Q: What does DFT (r2SCAN) give for a freestanding 1.21-nm-thick (110)-oriented thin film of NiAl in #221 (6-atomic-layer slab, ordered Cl adsorption on the top side at 8.6 × 10¹⁴ atoms/cm², conduction along [001] at 300 K, site-projected within atomic spheres) (remark: the adsorbed atoms are so close that they probably repel and overlap)?
A: The G<sub>ads</sub>/G<sub>total</sub> (ballistic, adsorbed Cl) is 1.7 %, the fraction of the ballistic conductance carried by layer 1 from the top (Al/Ni) is 13.9 %, the fraction of the ballistic conductance carried by layer 2 from the top (Al/Ni) is 15.7 %, the fraction of the ballistic conductance carried by layer 3 from the top (Al/Ni) is 15.8 %, the fraction of the ballistic conductance carried by layer 4 from the top (Al/Ni) is 16.1 % and the fraction of the ballistic conductance carried by layer 5 from the top (Al/Ni) is 16.2 %.

Q: What does r²SCAN+rVV10 give for barium-doped ZrO<sub>2</sub> in the polar Pca2_1 phase, Ba on 3.12% of cation sites with compensating V_O on 1.56% of O sites (Zr<sub>31</sub>BaO<sub>63</sub> SQS supercell, one configuration, matched to the polar phase's (001) plane at 0% biaxial strain, own lowest-energy orientation) (remark: not checked against measurements)?
A: The calculated electronic band gap (counting any defect levels) is 4.2 eV.

Q: What does r²SCAN+rVV10 give for Sr-doped m-ZrO<sub>2</sub> (P21/c), 6.25 cat% Sr, with 3.12% compensating O vacancies (Zr<sub>30</sub>Sr<sub>2</sub>O<sub>62</sub> SQS supercell, one configuration, matched to the polar phase's (111) plane at +2% biaxial strain, own lowest-energy orientation) (remark: not checked against measurements)?
A: The calculated electronic band gap (counting any defect levels) is 3.7 eV.

Q: What does DFT (r2SCAN) give for a Zn atom (bonded to 4 O; 3.25 Å from the defect) at an O vacancy holding one H (charge +1; as H on metal; the missing O was bonded to 1 Ga and 2 Zn; nearest metals Ga at 1.7 Å, Zn at 2.2 Å, Zn at 2.3 Å, Ga at 3.2 Å and Ga at 3.4 Å) in amorphous InGaZnO4 (remark: not checked against measurements; a learned potential made the glass; without the cell's charged background, about 0.2 eV higher per unit of positive charge; with the core hole its sign may differ)?
A: The Zn 1s binding energy shift without final-state effects, relative to the Zn average in the defect-free film is 0.02 eV and the initial-state Zn 1s core-level binding energy shift relative to the same atom in the defect-free structure is 0.13 eV.

Q: What does harmonic transition-state theory on RPBE//rev-vdW-DF2 give for MoO<sub>2</sub>I<sub>2</sub>* + Si* → MoO<sub>2</sub>I* + SiI* on Mo(110) (remark: a bond is so stretched that an adsorbate may be little more than its pieces)?
A: The log10 of the site-normalized backward rate constant in s⁻¹ at unit coverages, 300 °C is 7.1.

Task: estimate the r²SCAN+rVV10 result for 2,2,6,6-tetramethyl-3,5-heptanedione (enol) adsorbed on bare Cu(111) (coverage 0.67 per nm², intact).
Answer: E<sub>def</sub>(surface) 0.04 eV, distortion energy of the adsorbate, E<sub>dist</sub>,ads 0.12 eV, interaction energy of the deformed adsorbate and surface -1.17 eV and nonlocal correlation contribution to the adsorption energy (dispersion) -0.76 eV

Q: What does HSE06-D3(BJ)//r²SCAN+rVV10 give for the etch step *AlCl + HCl(g) → *AlCl-Cl + H (on 1 Cl) (HCl splitting its H-Cl bond) on chlorinated α-Al<sub>2</sub>O<sub>3</sub>(0001) (terminal Cl: 5.1 nm⁻², bridging OH: 5.1 nm⁻²) (periodic slab with a lateral area of 1.37 nm²) (remark: not checked against measurements; other bonds change too; the product isn't quite the equation's)?
A: The reverse activation energy is 0.61 eV.

Task: estimate the DFT (r2SCAN) result for an O atom (bonded to 1 In, 1 Ga and 1 Zn; to 2 Ga and 1 Zn without the defect; 2.63 Å from the defect) at interstitial H (charge -1; as H on metal; nearest metals Zn at 1.7 Å, Ga at 1.9 Å, Zn at 2.6 Å, Ga at 2.9 Å and In at 3.0 Å) in non-crystalline In–Ga–Zn oxide with [In]:[Ga]:[Zn] = 1:2:1 (remark: not checked against measurements; a learned potential made the glass; usually not the lowest form at this charge; includes a lasting rearrangement of the glass; without the cell's charged background, about 0.2 eV higher per unit of positive charge; with the core hole its sign may differ).
Answer: O 1s binding energy shift without final-state effects, relative to the O average in the defect-free film -0.21 eV and initial-state O 1s core-level binding energy shift relative to the same atom in the defect-free structure -0.20 eV

Q: What does DFT (PBEsol) give for wurtzite Ga<sub>0.75</sub>Sc<sub>0.25</sub>N alloyed with Y at 16.7% of the cation sites (unstressed, disorder represented by a single Ga<sub>28</sub>Sc<sub>12</sub>Y<sub>8</sub>N<sub>48</sub> quasirandom cell) (remark: the same calculation in HSE06 missed its lab check)?
A: The calculated electronic band gap (counting any defect levels) is 2.2 eV.

Task: estimate the transition-state theory on r²SCAN+rVV10 result for the reaction Ru(acac)2(CO)2 → Ru(acac)(CO)2* + acac* (Ru(acac)2(CO)2 = bis(acetylacetonato)dicarbonylruthenium) on clean W(110) surface (1.48 nm² surface unit cell, gas-phase pressure of 10 Pa) (remark: this method missed its lab check on sticking probabilities; crowded by its periodic images; the saddle covers only part of the step).
Answer: log10 of the rate constant of the reverse reaction in s⁻¹ at 250 °C 12.4

Task: estimate the CCSD(T)//PBE0-D3(BJ) result for the gas-phase reaction SiHMe(OEt)2 + H2O → SiMe(OH)(OEt)2 + H2 (remark: not checked against measurements; the barrier from the reactants' complex may be much higher).
Answer: ΔH‡ (298 K), one step, relative to separated reactants 137.3 kJ mol⁻¹

Q: What does RPBE//rev-vdW-DF2 give for Al(CH3CH(CH2)CH3)2(acac) adsorbed on Al-terminated RuAl(100) (acac: acetylacetonate) (remark: the same calculation in rev-vdW-DF2 missed its lab check)?
A: The energy of adsorption (negative = exothermic) is -0.70 eV and the ΔE<sub>form</sub> (ref. Al(s), CH<sub>4</sub>(g), H<sub>2</sub>O(g), H<sub>2</sub>(g)) is 10.22 eV.

Task: estimate the HSE06 on r²SCAN+rVV10 geometries result for strontium-doped HfO<sub>2</sub> in the polar Pca2_1 phase, Sr on 6.25% of cation sites with compensating V_O on 3.12% of O sites (stress-free boundary conditions, one quasirandom Hf<sub>30</sub>Sr<sub>2</sub>O<sub>62</sub> simulation cell, whole-cell polarization switching that swaps polar and spacer layers) (remark: the band's highest image may be no saddle).
Answer: calculated electronic band gap (at the transition state) 5.6 eV

Task: estimate the transition-state theory on optB88-vdW//r²SCAN+rVV10 result for the reaction O-H* + Ru(EtCp)2 → O-Ru(EtCp)* + EtCpH (Ru(EtCp)2 = bis(ethylcyclopentadienyl)ruthenium) at a full inhibitor layer of tris(dimethylamino)(methyl)silane (bound by SiMe(NMe2)3 + H* → SiC5H15N2* + C2H7N; 1.4 per nm²), less one molecule per cell, on a-SiO<sub>2</sub> with a surface OH coverage of 4.1 per nm² (1.45 nm² surface unit cell, gas-phase pressure of 10 Pa) (remark: not checked against measurements; one patch of a glass that a learned potential made; the product can fall back, so it assumes a further step that takes 1 s; the slab has a lower form; with estimated vibrations).
Answer: log10 of the net rate per site in s⁻¹ at 150 °C, for this reaction in the absence of competing ones -9.6, log10 of the net rate per site in s⁻¹ at 250 °C, for this reaction in the absence of competing ones -7.6 and log10 of the net rate per site in s⁻¹ at 350 °C, for this reaction in the absence of competing ones -8.6

Task: estimate the ωB97M-V//PBE0-D3(BJ) result for the gas-phase reaction As(NEt2)3 → AsH(NEt2)2 + EtN=CHMe (remark: not checked against measurements).
Answer: ΔH‡ (298 K), one step 306.7 kJ mol⁻¹, single-step Gibbs free energy barrier at 298 K and 1 bar 309 kJ mol⁻¹, single-step Gibbs free energy barrier at 500 K and 1 bar 310 kJ mol⁻¹ and single-step Gibbs free energy barrier at 700 K and 1 bar 309 kJ mol⁻¹

Task: estimate the DFT (r2SCAN) result for interstitially incorporated Mo in amorphous TiO<sub>2</sub> (charge q = +6, average of all cells) (remark: not checked against measurements; a learned potential made the glass; a saddle is unconfirmed; a lower path may be missing).
Answer: barrier for 10 Å migration out of its deepest site 5.70 eV

Q: What does ωB97M-V//ωB97X-D3(BJ) give for gaseous OsF (name: osmium monofluoride)?
A: The Os 6s AO contribution to the excess-electron MO (optimized anion) is 78 %, the Os 5d AO contribution to the excess-electron MO (optimized anion) is 19 % and the root-mean-square (RMS) radius of the orbital occupied by the extra electron in the geometry-optimized anion is 1.9 angstrom.

Q: What does r²SCAN-D4//ωB97X-D3(BJ) give for the gas-phase ion-pair formation e⁻ + Hf(NMe2)3(OEt) → Hf(NMe2)3⁺ + OEt⁻ + e⁻ (remark: not checked against measurements)?
A: The 0 K thermochemical threshold energy is 8.77 eV.

Q: What does ωB97M-V/SMD//B3LYP-D4 with 12 explicit outer waters give for the reaction of [Co(H<sub>2</sub>O)<sub>6</sub>]²⁺ with C<sub>7</sub>H<sub>6</sub>N<sub>2</sub> in water to give [Co(C<sub>7</sub>H<sub>6</sub>N<sub>2</sub>)(H<sub>2</sub>O)<sub>5</sub>]²⁺ and H<sub>2</sub>O (ligand, in any protonation state: benzimidazole) (remark: this method missed its lab check; the method's mean absolute error on like measurements is 1.8 log units)?
A: The binding constant expressed as log10 K at 25 °C is 4.5 and the ΔG°_rxn(25 °C) is -25.8 kJ mol⁻¹.

Task: estimate the hybrid DFT (HSE06) result for substitutional arsenic paired with substitutional zinc in diamond cubic Si in #227 (charge +1, spin 1, about C3v symmetry, nucleus: As with 3 Si at 2.39 Å and 1 Zn at 2.44 Å, part of the defect, 2.44 Å from the atom with the most spin) (remark: the ground state is unsure; probably depends on the cell's size; rough, as it's sensitive to the k-mesh; the isotropic part lacks core polarization; in a test radical the isotropic part was over 25% off the all-electron value).
Answer: arsenic-75 hyperfine tensor eigenvalue with the smallest absolute value -19.3 MHz, ⁷⁵As principal hyperfine coupling constant of intermediate magnitude -19.3 MHz and largest-magnitude principal value of the ⁷⁵As hyperfine tensor -24.3 MHz

Q: What does ωB97M-V/SMD//B3LYP-D4 with 12 explicit outer waters and a learned potential's vibrations give for the aqueous conversion of [Co(C4H3O6)(H2O)3]⁻ (octahedral, quartet, ligand bound by 1 alcohol O, 1 alcohol OH and 1 carboxyl O, protonated at coordinated alcohol O) to [Co(C4H4O6)(OH)(H2O)4]⁻ (octahedral, quartet, ligand bound by 1 carboxyl O, protonated at alcohol O ×2) (balanced by liquid water; ligand, in any protonation state: L-tartrate) (remark: not checked against measurements; unsure by about 10 kJ/mol)?
A: The ΔG⦵ at 25 °C is 3.0 kJ mol⁻¹.

Q: What does DFT (PBEsol) give for a single W adatom on 4H-SiC(0001), with one H on each top Si atom (surface reactions not excluded) (remark: the same calculation in r2SCAN+rVV10 missed its lab check; it reacts with the surface, and a lower structure may well be missing)?
A: The energy released on adsorbing a free atom from vacuum (positive if exothermic) is 3.91 eV.

Q: What does DD-r²SCAN give for a cobalt substitutional on hafnium in HfZrO<sub>4</sub> in #7 (spin-polarized, total moment 4 μB at charge state -1 and 3 μB at charge state -2) (remark: the host also self-traps holes; such values missed their lab check)?
A: The vertical luminescence energy for valence-band hole capture, initial defect charge -2 is 1.27 eV and the E<sub>opt</sub> (vertical), hole photoionization to the valence band from charge -1 is 3.50 eV.

Q: What does r²SCAN+rVV10 give for a neutral As atom on Ge's site in unpassivated Ge(111)-2×2 surface with germanium adatoms (1.66 nm² slab cell) (remark: this method missed its lab check; its electronic state is in doubt)?
A: The segregation energy from the sixth atomic layer to the top atomic layer (a site that bears an adatom) (negative if favourable) is -0.64 eV.